DFT results

* Hf2Zn3Si (Fmmm): DFT-HSE06 calculated VBM–CBM gap 0.0 eV
* BaAlGeH (P3m1), +1.5% uniaxial strain along [0001]: HSE06@PBE calculated VBM–CBM gap 1.2 eV
* rhombohedral GaIrRuCr (R3m), under uniaxial strain of -1% in the [11̄00] direction: HSEsol (remark: doubtful) calculated VBM–CBM gap 0.3 eV
* trigonal Pt₇Co₂ (P3̄1m), using the Rh₂Pt₇ cell parameters: DFT-PBEsol calculated VBM–CBM gap 0.0 eV
* triclinic C₄H₂₀Cl₆Ir₂O₆ (P1̄), +3% strain along [100], no Poisson relaxation: HSE06+D3 calculated VBM–CBM gap 3.8 eV
* cubic Sr₃GeS (Pm3̄m): BEEF-vdW calculated VBM–CBM gap 0.0 eV
* MgIrRhAl (F-43m), +3% biaxial strain in the (001) plane: SCAN calculated VBM–CBM gap 0.0 eV
* Y2Si2O7 (Fd-3m), -0.5% uniaxial strain along [110]: DFT-r2SCAN calculated VBM–CBM gap 5.5 eV
* rhombohedral Zn₂Cd₂SSe₃ (R3m): DFT-HSE06 calculated VBM–CBM gap 1.6 eV
* FeBr3 (R-3): HISS (remark: not the ground state) calculated VBM–CBM gap 2.7 eV
* monoclinic chromium selenide bromide (C2/m), uud state: HSE12 calculated VBM–CBM gap 2.3 eV
* C14H8S2 (P21/c), at 4 GPa: DD-RSH-CAM calculated VBM–CBM gap 3.6 eV
* trigonal VW₂S₅Te (P3m1): r²SCAN+D3(BJ) calculated VBM–CBM gap 0.0 eV
* rhombohedral Cu₂TeI₆ (R3̄): rVV10 calculated VBM–CBM gap 0.9 eV
* triclinic C₁₈H₁₂F₄ (P1̄), under uniaxial strain of -1% in the [010] direction: HSE06+D3 calculated VBM–CBM gap 2.3 eV
* tetragonal Fe₂Ca₃O₅I₂ (I4/mmm): SCAN calculated VBM–CBM gap 0.0 eV
* rhombohedral NiB₄ (R3̄m): DFT (LDA) calculated VBM–CBM gap 0.0 eV
* Sc3Al (Pm-3m), on the lattice of Sc3Sn: vdW-DF2 calculated VBM–CBM gap 0.0 eV
* trigonal AlAsSiS (P3m1), -1% (0001) biaxial strain: LAK calculated VBM–CBM gap 1.8 eV
* triclinic C₁₇H₁₅NO₄ (P1), -1% (001) biaxial strain: HSE06+D3(BJ) calculated VBM–CBM gap 3.4 eV
* KCuC2 (P4/mmm): DFT-HSE06 calculated VBM–CBM gap 3.0 eV
* SbGa3Se6 (P21/m), on the lattice of SbAs3Se6: N12-SX calculated VBM–CBM gap 1.4 eV
* triclinic GaBiAg₂Se₄ (P1̄), ordered, space group P1̄: DFT-HSE06 (remark: doubtful: the cells may differ in a second way, such as a distortion that only some of them made, so their differences needn't come from the stated change) calculated VBM–CBM gap 1.5 eV
* CdHg3Te4 (I-42m), -1% biaxial strain in the (100) plane: DFT (LDA) calculated VBM–CBM gap 0.0 eV
* tetragonal Cd₄Sb₂S (I4/mmm): DFT-HSE06 calculated VBM–CBM gap 0.0 eV
* triclinic GaAl₈Si (P1): DFT-HSE06 calculated VBM–CBM gap 0.0 eV
* monoclinic PtWS₂Se₂ (Cm): r²SCAN+D3(BJ) calculated VBM–CBM gap 0.0 eV
* Au2AgCu2Sn2 (C2/m), on the lattice of Au2AgCu2Ga2: DFT-HSE06 calculated VBM–CBM gap 0.0 eV
* orthorhombic indium selenide chloride (Pmmn), using the ScSeCl cell parameters: r²SCAN50 calculated VBM–CBM gap 4.0 eV
* CdAl2O4 (P-42m): GW (G₀W₀@r²SCAN) calculated VBM–CBM gap 4.8 eV
* rhombohedral HoNaO₂ (R3̄m): DFT-HSE06 calculated VBM–CBM gap 5.2 eV
* monoclinic LuY₃Te₂SeS (Pm): WC calculated VBM–CBM gap 0.0 eV